DFT results

- ordered Si0.5Sn0.5(0001) slab in R-3m, 13.7 Å thick hydrogen-passivated film: DFT-LDA centre-to-centre vertical distance between the film's highest and lowest atoms other than hydrogen 10.83 Å, d_min (non-H atoms only) 2.331 Å
- ordered Sn0.5Ge0.25Si0.25(11-20) slab in R3m, 4.3 Å thick hydrogen-passivated film: GGA-PBE centre-to-centre vertical distance between the film's highest and lowest atoms other than hydrogen 2.150 Å, d_min (non-H atoms only) 2.597 Å
- 4H-silicon carbide(10-10) slab in P63mc, 8.1 Å thick hydrogen-passivated film: GGA-PBE centre-to-centre vertical distance between the film's highest and lowest atoms other than hydrogen 7.114 Å, d_min (non-H atoms only) 1.883 Å
- ordered Sn0.25Si0.75(10-10) slab in P-3m1, 7.0 Å thick hydrogen-passivated film: GGA-PBE centre-to-centre vertical distance between the film's highest and lowest atoms other than hydrogen 4.857 Å, d_min (non-H atoms only) 2.355 Å